DFT results

- LiAg2VS3Se [Cm]: PET-OMAD-S (machine-learned potential) (remark: without LO-TO splitting) top zone-centre optical mode 447 cm-1
- AgC2N3 [Pnma], -1.5% biaxial strain in the (001) plane: r2SCAN-L calculated lowest direct band-gap energy E_dir 3.783 eV
- CsBaHgBi [F-43m], on the lattice of RbBaHgBi: optB88-vdW calculated lowest direct band-gap energy E_dir 0.921 eV
- W18O49 [P2/m], +0.75% biaxial strain in the (001) plane: r2SCAN+SOC calculated E_gap 0.00 eV
- Au4Li3 [Immm]: DFT (PBEsol) Debye temperature from elastic constants 218.4 K
- C6HCl2N3O6 [C2]: HSE06+D3 calculated E_gap 3.93 eV
- SrCaIrAuIn4 [P1], +2% biaxial strain in the (001) plane, other dimensions held: DFT (PBEsol) average DOS within approximately ±0.4 eV of the Fermi level 0.475 states/eV per atom, strain energy Es 8.134 meV atom⁻¹, ⟨σ∥⟩ (tension positive) 2.651 GPa
- CrNi6Sb [P4/mmm], +0.8% uniaxial strain along [110]: PBEsol+DMFT long-time d-shell moment in the paramagnet (maximum over sites) 2.542 Bohr magnetons, largest unscreened (instantaneous) d-shell local moment 3.076 Bohr magnetons